Computed values

With r2SCAN+rVV10, we obtain for NiAs-type MoN (P63/mmc) (at 5 GPa) a density of states within about 0.2 eV of the Fermi level of 0.446 states/eV per atom and a mean Fermi velocity of 7.276 10⁵ m/s.
With HSE06, we obtain for orthorhombic CdAs (Pbca) (remark: doubtful: the step to a band edge, which was taken from another method's bands, may not hold here) a calculated smallest direct gap of 0.726 eV.